r2SCAN+rVV10 gives XeF2 on mono-Cl-terminated Ge(100)-(2×1), both dimer atoms carrying one Cl each (coverage 0.78 per nm², intact) (remark: at best metastable, as a reacted form is lower in r2SCAN+rVV10) a Bader net charge on the adsorbed molecule or its fragments of -0.03 e and an adsorbate-induced shift of the vacuum level of -0.12 eV.
r2SCAN+rVV10 predicts that Co(EtCp)2 adsorbed on hydroxylated α-Al2O3(0001), with 15.3 bridging OH per nm² (coverage 0.73 per nm², intact) has a Bader net charge on the adsorbed molecule or its fragments of 0.01 e, an adsorbate-induced shift of the vacuum level of 0.03 eV and an absolute Hirshfeld spin moment of the adsorbate of 0.98 μB.
rev-vdW-DF2 gives CC(O)CHC(C)O/Mo(111) a net adsorbate charge (Bader partitioning of the electron density) of -3.11 e, a ΔΦ (after minus before adsorption) at one adsorbate per 1.2 nm² of 0.08 eV and an ω_max of the adsorbate (harmonic) of 3050 cm^-1.
rev-vdW-DF2 predicts that CCHCHCHO adsorbed on Ru(10-11) has a net adsorbate charge (Bader partitioning of the electron density) of -1.14 e, a ΔΦ (after minus before adsorption) at one adsorbate per 0.93 nm² of -0.55 eV and an ω_max of the adsorbate (harmonic) of 3057 cm^-1.
rev-vdW-DF2 gives adsorbed SiH2I on tetragonal MoSi2(112) (Si termination, Si precoverage 16.9 nm⁻²) (1.24 nm² cell) (remark: the surface itself rearranges; the layer rearranges into a lower form than its reference; the layer has a lower arrangement that the search missed) a net adsorbate charge (Bader partitioning of the electron density) of -0.10 e, a work function change upon adsorption, ΔΦ of -0.20 eV and an ω_max of the adsorbate (harmonic) of 2152 cm^-1.
r2SCAN+rVV10 gives NMe3 adsorbed on Si(100)-(2×1), with one Cl on each dimer atom (coverage 0.85 per nm², intact) a Bader net charge on the adsorbed molecule or its fragments of 0.03 e and an adsorbate-induced shift of the vacuum level of -0.24 eV.
r2SCAN+rVV10 predicts that AlMe2Cl adsorbed on bare monoclinic ZrO2(-111) (coverage 0.75 per nm², intact) has a Bader net charge on the adsorbed molecule or its fragments of 0.10 e and an adsorbate-induced shift of the vacuum level of 0.20 eV.
r2SCAN+rVV10 predicts that TiBr4 on clean anatase TiO2(101) (coverage 0.86 per nm², intact) has a Bader net charge on the adsorbed molecule or its fragments of 0.07 e and an adsorbate-induced shift of the vacuum level of 0.72 eV.